DFT results

We ran r²SCAN+SOC on the neutral point defect V_Te (site 2 of 2) in Cd5Se2Te3 (space group Imm2) (30-atom cell, chemical potentials of the pure elements) (remark: doubtful: it includes the strain energy of another functional's geometry) and found that its energy of formation is 2.78 eV.

We ran LDA on the neutral point defect Al_Sb (next to 3 Al and 1 Ga) in Al4GaPSb4 (space group Cm) (30-atom cell, chemical potentials of the pure elements) (remark: doubtful: it includes the strain energy of another functional's geometry) and found that its energy of formation is 2.28 eV.

When a neutral Mg-on-La antisite in Ca2Mg3La (space group P4/mmm) (72-atom cell, from the pure elements) is calculated with PBEsol, the energy of formation is 0.22 eV.

We ran r2SCAN on the neutral point defect H_i in Ga2AuPt (space group P-3m1) (36-atom cell, chemical potentials of the pure elements) and found that its energy of formation is 0.81 eV.

We ran r²SCAN+rVV10 on the neutral point defect V_Te in Cr2ZnTe4 (space group Fd-3m) (28-atom cell, chemical potentials of the pure elements) (remark: doubtful: it includes the strain energy of another functional's geometry) and found that its energy of formation is 2.63 eV.

When the neutral point defect V_Sr in Al2SrTe4 (space group I422) (28-atom cell, chemical potentials of the pure elements) is calculated with vdW-DF-C09 (remark: doubtful: it includes the strain energy of another functional's geometry), the energy of formation is 5.68 eV.

We ran r2SCAN on a neutral Au vacancy in ZrAuGa2 (space group P4/mmm) (32-atom cell, from the pure elements) and found that its energy of formation is 1.40 eV.

We ran r2SCAN on the neutral point defect V_Zr (next to 1 C and 5 N) in NbZr5CN5 (space group P4/mmm) (48-atom cell, chemical potentials of the pure elements) and found that its energy of formation is 4.00 eV.

When the neutral point defect Nb_Ti (site 1 of 2) in Ti3Nb2C5 (space group C2/m) (30-atom cell, chemical potentials of the pure elements) is calculated with PBEsol, the energy of formation is 0.63 eV.

We ran rVV10 on the neutral point defect Mo_Se (site 3 of 7) in Mo3WSSe7 (space group P3m1) (36-atom cell, chemical potentials of the pure elements) and found that its energy of formation is 4.57 eV.

When the neutral point defect V_Zr (site 1 of 2) in ZnZr8N4 (space group P-1) (26-atom cell, chemical potentials of the pure elements) is calculated with HSE06 (remark: doubtful: it includes the strain energy of another functional's geometry), the energy of formation is 3.63 eV.

We ran PBEsol on the neutral point defect Al_Si in Al3Ti3Si2C4 (space group P-3m1) (48-atom cell, chemical potentials of the pure elements) and found that its energy of formation is 0.35 eV.